Computed values

[r2SCAN+rVV10] K2AcPuTe4 (P2/m): distance to the next valence band of its spin = 0.02 eV